Relaxed structures from a DFT study of these cases:
- B on Si's site with added H near the interface of Si3N4 on Si(001)
- B on Si's site near the interface of Si3N4 on Si(001)

They can include metastable forms and reference structures, such as a clean host or a free molecule. Learned potentials proposed many of the starting structures, and made any amorphous part.

A periodic cell (BH19N72Si162, charge -1, net moment 1 μB), relaxed in r2SCAN:
254
Lattice="11.5491 0 0 0 11.5491 0 0.5542 0.4135 28.1478" pbc="T T T"
N 6.844 3.533 0.042
N 11.391 5.029 0.083
Si 6.559 8.949 0.055
N 6.55 10.638 0.124
H 0.112 5.984 0.287
N 4.021 3.934 0.462
N 4.149 0.216 0.571
Si 9.707 0.458 0.805
Si 9.918 4.556 0.985
Si 9.714 8.467 0.978
Si 2.465 3.466 1.151
Si 5.616 3.801 1.225
Si 2.54 11.521 1.243
Si 2.801 7.731 1.337
Si 5.636 11.415 1.419
Si 5.197 7.834 1.55
Si 9.956 2.371 2.224
Si 2.113 5.671 2.357
Si 9.759 6.388 2.382
Si 5.857 5.807 2.52
Si 9.624 10.206 2.488
Si 5.96 1.922 2.589
Si 2.152 9.643 2.588
Si 2.252 1.808 2.709
Si 5.704 9.678 2.935
Si 8.009 2.179 3.711
Si 0.174 6.062 3.716
Si 0.189 2.146 3.8
Si 7.85 6.044 3.763
Si 0.089 9.887 3.783
Si 3.941 5.787 3.916
Si 7.814 9.853 3.955
Si 4.115 1.92 4.082
Si 3.83 9.736 4.233
Si 0.177 4.109 5.121
Si 7.923 4.083 5.126
Si 0.164 0.223 5.217
Si 7.859 0.29 5.207
Si 0.168 7.931 5.165
Si 7.821 7.879 5.229
Si 4.034 3.928 5.314
Si 3.905 7.72 5.365
Si 3.96 0.108 5.532
Si 9.826 4.062 6.534
Si 9.776 7.83 6.52
Si 9.77 0.22 6.565
Si 2.054 4.028 6.581
Si 6.013 4.032 6.569
Si 5.913 7.842 6.608
Si 5.992 0.183 6.688
Si 1.982 7.893 6.692
Si 1.975 0.148 6.764
Si 9.532 9.784 7.759
Si 9.825 2.15 7.934
Si 2.031 2.142 7.994
Si 5.972 2.144 7.986
Si 2.045 5.933 7.969
Si 5.965 5.934 7.967
Si 9.829 5.957 7.953
Si 5.929 9.758 7.982
Si 1.92 9.763 8.168
H 10.896 9.686 8.839
Si 4.005 2.146 9.303
Si 7.913 2.146 9.317
Si 4.007 5.96 9.295
Si 7.893 5.954 9.313
Si 3.98 9.774 9.314
Si 11.7 2.073 9.38
Si 11.726 5.988 9.37
Si 7.827 9.742 9.35
B 0.433 9.737 9.57
Si 4.032 0.178 10.61
Si 7.918 0.183 10.612
Si 0.235 11.532 10.558
Si 4.004 4.067 10.683
Si 7.892 4.066 10.713
Si 11.725 4.053 10.726
Si 7.905 7.821 10.747
Si 4.034 7.85 10.711
Si 0.262 7.992 10.668
Si 5.972 0.221 11.924
Si 9.864 11.641 11.923
Si 2.111 0.196 11.956
Si 5.925 4.083 12.041
Si 2.114 4.076 12.096
Si 9.816 4.066 12.084
Si 2.132 7.832 12.12
Si 5.945 7.825 12.098
Si 9.874 7.814 12.056
Si 9.838 2.036 13.232
Si 2.158 2.096 13.348
Si 5.902 2.124 13.313
Si 9.811 9.756 13.346
Si 2.103 9.852 13.335
Si 5.996 9.867 13.278
Si 2.158 5.933 13.595
Si 5.901 5.911 13.557
Si 9.838 5.938 13.555
Si 7.887 2.009 14.51
Si 11.742 2.02 14.589
Si 4.068 10.017 14.579
Si 7.883 9.733 14.675
Si 11.727 9.776 14.707
Si 4.04 2.188 14.787
Si 7.844 5.849 14.898
Si 11.78 5.924 14.979
Si 4.042 5.922 15.112
Si 7.866 11.716 15.918
Si 4.138 8.214 15.978
Si 11.658 11.721 16.017
Si 4.029 0.279 16.128
Si 7.895 3.739 16.058
Si 11.732 3.79 16.091
Si 7.786 7.86 16.144
Si 11.854 7.977 16.242
Si 4.016 3.802 16.564
H 9.624 9.785 17.146
Si 9.698 0.676 17.281
Si 9.815 3.15 17.277
Si 9.754 8.295 17.306
Si 2.371 8.677 17.395
Si 6.046 11.698 17.383
Si 2.005 11.785 17.399
Si 5.924 8.525 17.467
Si 6.192 3.216 17.629
Si 1.824 3.307 17.726
N 6.093 10.131 18.181
N 2.123 10.245 18.264
N 6.302 1.548 18.452
N 1.64 1.638 18.484
N 2.787 7.436 18.556
H 6.4 6.669 18.816
N 5.676 7.381 18.758
N 9.822 3.995 18.872
N 6.669 4.333 18.938
N 1.354 4.523 18.94
H 11.598 7.179 18.906
H 6.835 10.096 18.892
N 4.036 5.103 19.439
Si 4.196 6.836 19.413
N 11.142 9.886 19.448
Si 9.938 11.152 19.397
Si 1.369 7.333 19.543
Si 9.832 8.707 19.612
Si 8.244 4.065 19.666
Si 11.347 4.247 19.755
Si 1.256 10.146 19.792
Si 0.793 1.364 20.047
N 8.758 10.073 20.121
N 10.68 0.864 20.231
Si 6.432 1.683 20.208
Si 5.389 4.3 20.18
Si 2.487 4.893 20.261
H 10.059 1.649 20.395
N 7.839 2.618 20.611
N 1.645 8.731 20.557
N 5.12 2.703 20.694
N 0.514 2.922 20.655
N 1.759 6.33 20.821
N 1.601 11.533 20.81
H 4.011 10.248 20.872
N 9.308 7.757 20.989
H 6.147 8.678 21.018
N 8.406 5.046 21.083
N 4.17 7.17 21.192
N 10.965 5.065 21.269
N 6.005 0.56 21.501
Si 2.591 7.721 21.535
H 6.532 5.79 21.605
Si 8.362 9.214 21.598
N 5.796 5.096 21.664
Si 9.608 6.147 21.683
N 6.634 9.217 21.733
N 3.103 4.37 21.811
N 4 10.393 21.884
Si 11.258 3.483 22.041
Si 8.309 3.587 21.99
Si 4.898 1.794 22.149
Si 4.299 5.698 22.211
Si 2.663 11.47 22.229
Si 5.713 10.57 22.288
N 3.183 1.572 22.359
N 9.793 2.774 22.38
H 11.598 8.761 22.489
Si 2.514 3.103 22.832
H 11.029 11.565 22.8
N 11.313 7.969 23.053
N 2.418 8.076 23.121
N 0.829 3.035 23.214
N 8.972 9.535 23.232
N 9.296 6.41 23.421
N 7.997 3.803 23.703
N 5.447 2.03 23.813
Si 9.822 8.079 23.834
N 2.106 10.837 23.808
N 10.898 11.518 23.811
N 8.228 0.939 23.856
Si 9.111 2.409 23.9
N 4.225 5.94 23.915
Si 1.11 7.428 23.936
N 6.06 10.818 24
N 1.362 5.784 24.086
H 4.444 7.919 24.235
Si 9.234 11.075 24.18
Si 2.676 9.245 24.322
Si 6.593 0.877 24.443
N 3.087 3.523 24.372
H 0.601 5.27 24.521
Si 8.394 5.319 24.481
Si 2.829 5.198 24.742
N 4.31 8.817 24.692
Si 11.987 2.741 24.837
Si 0.805 11.537 24.775
N 7.046 6.295 24.887
Si 5.498 5.634 25.021
N 10.281 2.505 25.07
Si 4.47 2.79 25.068
N 1.409 8.431 25.331
Si 5.565 9.764 25.287
N 1.297 1.484 25.531
N 10.099 8.393 25.558
N 5.24 4.133 25.792
N 11.944 4.084 25.896
N 8.811 10.832 25.856
N 9.107 4.871 26.017
N 11.893 10.712 26.147
N 6.577 1.004 26.186
N 3.926 1.726 26.312
Si 10.305 3.715 26.253
N 6.984 8.835 26.279
Si 11.666 9.034 26.267
Si 6.769 7.072 26.446
Si 8.819 9.22 26.359
N 2.811 5.335 26.481
N 4.748 10.575 26.515
N 5.193 6.514 26.568
Si 2.306 1.716 26.942
Si 5.036 0.628 27.002
H 4.05 10.027 27
Si 8.001 11.935 27.034
Si 4.437 5.059 27.07
Si 1.412 4.575 27.156
H 10.27 3.247 27.634
Si 8.577 5.075 27.69
N 7.792 6.58 27.689
Si 11.994 11.078 27.828
N 9.034 1.327 27.897
N 2.051 3.181 27.934
N 11.599 9.248 28.031
N 2.035 11.883 27.994
H 7.734 2.977 28.137
H 8.382 7.308 28.081
H 2.973 8.328 28.053
N 8.84 9 28.068

A periodic cell (BH19N72Si162, charge -1, net moment 1 μB), relaxed in r2SCAN:
254
Lattice="11.5491 0 0 0 11.5491 0 0.5542 0.4135 28.1478" pbc="T T T"
H 7.198 2.569 -0.002
N 6.859 3.537 0.047
N 11.397 5.032 0.089
Si 6.563 8.955 0.054
N 6.553 10.644 0.123
H 0.123 5.984 0.298
N 4.04 3.942 0.472
N 4.157 0.227 0.574
Si 9.712 0.46 0.808
Si 9.921 4.561 0.985
Si 9.718 8.471 0.977
Si 2.479 3.47 1.154
Si 5.64 3.809 1.238
Si 2.547 11.526 1.243
Si 2.814 7.736 1.337
Si 5.645 11.422 1.42
Si 5.21 7.841 1.558
Si 9.962 2.372 2.23
Si 2.124 5.676 2.357
Si 9.766 6.394 2.382
Si 5.881 5.823 2.539
Si 9.631 10.208 2.49
Si 5.985 1.922 2.604
Si 2.16 9.648 2.586
Si 2.261 1.813 2.711
Si 5.716 9.687 2.94
Si 0.181 6.069 3.712
Si 0.196 2.154 3.801
Si 8.037 2.16 3.751
Si 7.878 6.069 3.798
Si 0.097 9.894 3.784
Si 3.953 5.794 3.915
Si 7.826 9.856 3.966
Si 4.127 1.929 4.08
Si 3.837 9.745 4.23
Si 0.177 4.121 5.119
Si 7.932 4.089 5.132
Si 0.16 0.235 5.214
Si 0.163 7.934 5.16
Si 7.907 0.263 5.259
Si 4.032 3.937 5.315
Si 7.87 7.909 5.276
Si 3.924 7.727 5.357
Si 3.981 0.118 5.525
Si 9.83 4.074 6.537
Si 9.824 0.153 6.647
Si 2.049 4.047 6.583
Si 6.013 4.032 6.564
Si 5.927 7.851 6.606
Si 9.828 7.916 6.604
Si 1.988 0.176 6.732
Si 6.005 0.182 6.691
Si 1.993 7.904 6.663
Si 9.82 2.155 7.919
Si 9.821 5.979 7.95
Si 5.971 2.146 7.983
Si 2.018 2.158 7.987
Si 5.962 5.934 7.955
Si 2.031 5.962 7.971
Si 5.964 9.759 7.989
Si 1.855 9.785 8.107
Si 9.999 9.783 8.083
Si 3.995 2.148 9.29
Si 7.909 2.143 9.312
Si 4.002 5.96 9.278
Si 7.88 5.953 9.308
Si 7.929 9.742 9.317
Si 3.955 9.778 9.28
B 11.704 9.802 9.27
Si 11.68 2.11 9.367
Si 11.705 6.007 9.373
Si 11.702 11.523 10.454
Si 4.003 0.174 10.589
Si 7.889 0.173 10.598
Si 3.989 4.068 10.669
Si 7.877 4.064 10.704
Si 11.708 4.077 10.725
Si 7.852 7.828 10.726
Si 4.021 7.854 10.68
Si 11.712 8.187 10.661
H 11.768 9.32 11.798
Si 5.942 0.217 11.907
Si 9.835 11.63 11.903
Si 2.047 11.709 11.887
Si 5.908 4.082 12.03
Si 2.098 4.065 12.082
Si 9.797 4.056 12.079
Si 2.126 7.83 12.078
Si 5.909 7.835 12.091
Si 9.782 7.786 12.06
Si 9.82 2.02 13.22
Si 2.121 2.063 13.301
Si 5.88 2.119 13.297
Si 9.772 9.741 13.333
Si 2.085 9.842 13.307
Si 5.97 9.873 13.275
Si 5.876 5.913 13.543
Si 2.13 5.928 13.563
Si 9.804 5.919 13.554
Si 7.864 2.004 14.497
Si 11.723 2.011 14.573
Si 4.041 10.028 14.567
Si 7.855 9.739 14.672
Si 11.702 9.763 14.68
Si 4.006 2.175 14.755
Si 7.813 5.846 14.895
Si 11.758 5.923 14.962
Si 4.014 5.929 15.088
Si 7.843 11.718 15.914
Si 7.876 3.733 16.049
Si 4.116 8.22 15.961
Si 11.64 11.709 15.998
Si 4.01 0.282 16.12
Si 11.718 3.786 16.074
Si 7.764 7.862 16.136
Si 11.834 7.975 16.23
Si 3.989 3.795 16.538
H 9.605 9.783 17.137
Si 9.684 0.672 17.269
Si 9.801 3.149 17.265
Si 9.736 8.292 17.297
Si 2.353 8.675 17.386
Si 6.024 11.701 17.378
Si 1.986 11.782 17.386
Si 5.902 8.526 17.454
Si 6.175 3.214 17.622
Si 1.807 3.307 17.714
N 6.069 10.131 18.173
N 2.108 10.244 18.254
N 6.282 1.549 18.45
N 1.621 1.637 18.471
N 2.77 7.435 18.548
N 5.658 7.378 18.742
H 6.378 6.662 18.791
N 9.812 3.994 18.862
N 6.656 4.332 18.93
N 1.343 4.523 18.932
H 11.583 7.182 18.903
H 6.808 10.094 18.886
N 4.024 5.101 19.432
Si 4.181 6.835 19.403
N 11.131 9.888 19.44
Si 9.928 11.153 19.389
Si 1.356 7.334 19.539
Si 9.822 8.709 19.604
Si 8.233 4.065 19.657
Si 11.337 4.246 19.748
Si 1.246 10.147 19.785
Si 0.783 1.365 20.039
N 8.748 10.075 20.116
N 10.67 0.866 20.222
Si 6.421 1.686 20.206
Si 5.378 4.302 20.175
Si 2.476 4.893 20.256
H 10.049 1.65 20.389
N 7.831 2.619 20.605
N 0.509 2.922 20.65
N 1.634 8.733 20.552
N 5.112 2.707 20.694
N 1.749 6.331 20.815
N 1.595 11.535 20.803
H 4.008 10.251 20.869
N 9.302 7.76 20.984
H 6.138 8.675 21.025
N 8.4 5.047 21.075
N 4.16 7.173 21.183
N 10.957 5.065 21.261
N 5.999 0.563 21.5
Si 2.582 7.724 21.529
H 6.524 5.796 21.595
Si 8.356 9.217 21.594
N 5.789 5.102 21.656
Si 9.601 6.148 21.676
N 6.629 9.22 21.734
N 3.096 4.375 21.808
N 3.995 10.397 21.88
Si 11.255 3.485 22.036
Si 8.305 3.587 21.983
Si 4.893 1.798 22.149
Si 4.292 5.703 22.207
Si 2.658 11.474 22.223
Si 5.708 10.574 22.288
N 3.178 1.576 22.358
N 9.79 2.775 22.374
H 11.598 8.76 22.482
Si 2.511 3.108 22.831
H 11.03 11.566 22.799
N 11.312 7.97 23.05
N 2.416 8.079 23.116
N 0.826 3.042 23.212
N 8.971 9.539 23.227
N 9.293 6.413 23.414
N 7.997 3.807 23.698
N 5.446 2.034 23.811
Si 9.821 8.083 23.829
N 2.103 10.841 23.803
N 10.897 11.522 23.81
N 8.227 0.943 23.853
Si 9.11 2.413 23.896
N 4.225 5.944 23.913
Si 1.109 7.431 23.935
N 6.057 10.823 23.999
N 1.362 5.788 24.091
H 4.443 7.925 24.235
Si 9.233 11.079 24.177
Si 2.674 9.249 24.316
Si 6.593 0.882 24.441
N 3.087 3.528 24.371
H 0.601 5.275 24.527
Si 8.393 5.323 24.476
Si 2.831 5.202 24.745
N 4.308 8.823 24.689
Si 11.989 2.746 24.837
Si 0.805 11.541 24.774
N 7.046 6.299 24.884
Si 5.498 5.638 25.019
N 10.282 2.513 25.065
Si 4.471 2.794 25.067
N 1.409 8.436 25.328
Si 5.564 9.77 25.286
N 1.299 1.488 25.53
N 10.1 8.398 25.553
N 5.242 4.137 25.792
N 11.948 4.085 25.902
N 8.812 10.836 25.853
N 9.109 4.877 26.011
N 11.894 10.717 26.147
N 6.581 1.009 26.185
N 3.929 1.73 26.312
Si 10.306 3.72 26.25
N 6.985 8.84 26.279
Si 11.667 9.039 26.265
Si 6.772 7.077 26.443
Si 8.821 9.225 26.357
N 2.818 5.336 26.485
N 4.75 10.581 26.517
N 5.196 6.518 26.568
Si 2.311 1.719 26.942
Si 5.041 0.634 27.003
H 4.048 10.036 26.999
Si 8.005 11.94 27.033
Si 4.446 5.061 27.075
Si 1.418 4.577 27.161
H 10.264 3.251 27.632
Si 8.585 5.083 27.686
N 7.796 6.585 27.685
Si 11.999 11.081 27.829
N 9.04 1.329 27.898
N 2.063 3.184 27.938
N 11.603 9.251 28.029
N 2.041 11.886 27.994
H 8.383 7.314 28.08
H 2.991 8.333 28.052
N 8.844 9.005 28.066

A periodic cell (BH19N72Si162), relaxed in r2SCAN:
254
Lattice="11.5491 0 0 0 11.5491 0 0.5542 0.4135 28.1478" pbc="T T T"
N 6.864 3.54 0.045
Si 6.565 8.955 0.045
N 11.405 5.032 0.093
N 6.56 10.644 0.124
H 0.116 5.994 0.278
N 4.043 3.947 0.471
N 4.161 0.227 0.573
Si 9.716 0.464 0.8
Si 9.924 4.565 0.98
Si 9.72 8.475 0.973
Si 2.484 3.469 1.149
Si 5.643 3.812 1.23
Si 2.552 11.526 1.239
Si 2.817 7.736 1.33
Si 5.65 11.421 1.415
Si 5.212 7.845 1.549
Si 9.966 2.377 2.219
Si 2.128 5.678 2.35
Si 9.769 6.399 2.378
Si 5.885 5.829 2.531
Si 9.633 10.213 2.486
Si 5.99 1.923 2.588
Si 2.164 9.648 2.581
Si 2.268 1.814 2.706
Si 5.719 9.686 2.936
Si 8.037 2.168 3.734
Si 0.185 6.073 3.702
Si 0.201 2.162 3.785
Si 7.881 6.077 3.791
Si 0.1 9.897 3.773
Si 3.958 5.799 3.908
Si 7.828 9.859 3.959
Si 4.14 1.935 4.067
Si 3.84 9.747 4.225
Si 0.181 4.124 5.105
Si 7.927 4.093 5.116
Si 0.168 7.939 5.148
Si 0.164 0.244 5.194
Si 7.898 0.274 5.24
Si 4.047 3.94 5.301
Si 7.873 7.915 5.274
Si 3.93 7.73 5.354
Si 3.997 0.125 5.51
Si 9.826 4.079 6.511
Si 9.819 0.187 6.612
Si 2.062 4.049 6.556
Si 6.019 4.038 6.562
Si 5.931 7.854 6.606
Si 9.838 7.924 6.596
Si 1.999 0.206 6.7
Si 6.01 0.186 6.691
Si 1.992 7.909 6.655
Si 9.811 2.171 7.907
Si 2.064 5.954 7.945
Si 9.8 5.973 7.924
Si 2.034 2.171 7.976
Si 5.975 2.152 7.98
Si 5.966 5.94 7.957
Si 5.969 9.759 7.989
Si 9.964 9.825 8.038
Si 1.9 9.818 8.067
B 11.71 10.024 9.148
Si 11.684 2.135 9.337
Si 4.002 2.154 9.289
Si 7.91 2.15 9.312
Si 7.885 5.949 9.312
Si 11.71 5.887 9.301
Si 4.007 5.957 9.286
Si 3.964 9.786 9.289
Si 7.932 9.753 9.323
H 11.669 9.022 10.068
Si 11.709 11.611 10.467
Si 4.012 0.181 10.591
Si 7.889 0.181 10.599
Si 3.997 4.067 10.676
Si 7.878 4.064 10.711
Si 7.867 7.828 10.724
Si 4.015 7.854 10.684
Si 11.713 4.036 10.75
Si 11.727 7.607 10.88
Si 2.059 0.175 11.89
Si 5.946 0.221 11.912
Si 9.834 11.643 11.902
Si 5.912 4.08 12.039
Si 2.113 4.06 12.096
Si 9.791 4.052 12.092
Si 5.916 7.832 12.092
Si 9.753 7.758 12.145
Si 2.158 7.809 12.156
Si 9.821 2.02 13.236
Si 2.129 2.063 13.321
Si 5.882 2.118 13.306
Si 9.802 9.762 13.342
Si 2.062 9.86 13.318
Si 5.974 9.871 13.27
Si 2.144 5.897 13.618
Si 5.879 5.909 13.552
Si 9.794 5.882 13.613
Si 7.864 1.999 14.507
Si 11.726 2.01 14.584
Si 4.041 10.016 14.562
Si 7.863 9.732 14.666
Si 11.705 9.769 14.711
Si 4.014 2.172 14.77
Si 7.799 5.83 14.927
Si 11.762 5.912 14.997
Si 4.033 5.914 15.121
Si 7.851 11.71 15.917
Si 4.116 8.216 15.968
Si 11.641 11.717 16.018
Si 4.011 0.27 16.121
Si 7.873 3.718 16.065
Si 11.721 3.774 16.093
Si 7.772 7.86 16.141
Si 11.838 7.971 16.247
Si 3.996 3.785 16.561
H 9.611 9.781 17.129
Si 9.682 0.669 17.283
Si 9.801 3.142 17.279
Si 9.738 8.293 17.308
Si 2.358 8.674 17.397
Si 6.03 11.692 17.383
Si 1.991 11.78 17.398
Si 5.907 8.523 17.459
Si 6.178 3.202 17.635
Si 1.813 3.3 17.73
N 6.073 10.124 18.177
N 2.11 10.241 18.26
N 6.285 1.539 18.451
N 1.63 1.633 18.48
N 2.772 7.429 18.549
N 5.658 7.369 18.735
H 6.383 6.658 18.794
N 9.814 3.99 18.866
N 6.658 4.326 18.933
N 1.346 4.52 18.936
H 11.587 7.176 18.905
H 6.804 10.088 18.899
N 4.025 5.094 19.431
Si 4.183 6.828 19.406
N 11.132 9.885 19.442
Si 9.928 11.15 19.403
Si 1.358 7.328 19.545
Si 9.822 8.709 19.615
Si 8.235 4.061 19.664
Si 11.339 4.243 19.754
Si 1.246 10.144 19.794
Si 0.787 1.362 20.05
N 8.748 10.073 20.122
N 10.673 0.866 20.225
Si 6.425 1.679 20.212
Si 5.379 4.296 20.18
Si 2.479 4.888 20.262
H 10.053 1.648 20.405
N 7.834 2.614 20.608
N 1.637 8.728 20.553
N 5.114 2.699 20.692
N 0.513 2.921 20.655
N 1.753 6.326 20.82
N 1.596 11.53 20.808
H 4.011 10.251 20.87
N 9.301 7.756 20.986
H 6.132 8.657 21.043
N 8.402 5.043 21.079
N 4.165 7.169 21.182
N 10.96 5.063 21.264
N 6.001 0.557 21.502
Si 2.587 7.721 21.533
H 6.529 5.788 21.596
Si 8.355 9.212 21.602
N 5.792 5.097 21.657
Si 9.603 6.145 21.68
N 6.628 9.214 21.739
N 3.102 4.37 21.81
N 3.996 10.393 21.882
Si 11.258 3.484 22.042
Si 8.308 3.584 21.988
Si 4.894 1.793 22.152
Si 4.297 5.699 22.21
Si 2.661 11.47 22.23
Si 5.709 10.569 22.292
N 3.179 1.573 22.36
N 9.793 2.772 22.376
H 11.602 8.766 22.493
Si 2.514 3.104 22.835
H 11.035 11.565 22.8
N 11.315 7.969 23.05
N 2.42 8.077 23.118
N 0.829 3.039 23.215
N 8.974 9.536 23.23
N 9.297 6.412 23.416
N 8 3.805 23.701
N 5.449 2.033 23.811
Si 9.826 8.08 23.831
N 2.107 10.837 23.807
N 10.901 11.52 23.81
N 8.23 0.941 23.853
Si 9.113 2.411 23.9
N 4.228 5.943 23.914
Si 1.112 7.428 23.936
N 6.06 10.821 24.001
N 1.365 5.785 24.089
H 4.447 7.922 24.24
Si 9.237 11.078 24.177
Si 2.677 9.246 24.32
Si 6.596 0.88 24.441
N 3.09 3.526 24.373
H 0.604 5.271 24.523
Si 8.396 5.322 24.477
Si 2.833 5.201 24.744
N 4.311 8.821 24.693
Si 11.991 2.744 24.84
Si 0.808 11.539 24.775
N 7.05 6.3 24.884
Si 5.502 5.638 25.019
N 10.284 2.51 25.069
Si 4.475 2.794 25.067
N 1.413 8.432 25.329
Si 5.566 9.769 25.288
N 1.301 1.486 25.532
N 10.104 8.395 25.555
N 5.247 4.137 25.793
N 11.951 4.084 25.903
N 8.818 10.837 25.855
N 9.114 4.879 26.012
N 11.898 10.714 26.148
N 6.584 1.008 26.185
N 3.933 1.73 26.313
Si 10.31 3.72 26.251
N 6.989 8.841 26.281
Si 11.671 9.036 26.265
Si 6.775 7.077 26.442
Si 8.826 9.225 26.355
N 2.82 5.338 26.485
N 4.755 10.579 26.521
N 5.199 6.519 26.567
Si 2.314 1.719 26.94
Si 5.044 0.634 27
H 4.046 10.037 26.996
Si 8.009 11.94 27.03
Si 4.449 5.064 27.072
Si 1.421 4.577 27.16
H 10.267 3.256 27.634
Si 8.588 5.086 27.683
N 7.796 6.586 27.688
Si 12.004 11.079 27.826
N 9.041 1.333 27.897
N 2.065 3.185 27.938
H 2.989 8.333 28.047
N 11.608 9.25 28.032
N 2.043 11.886 27.995
H 7.755 2.984 28.14
H 8.388 7.316 28.075
N 8.847 9.005 28.065
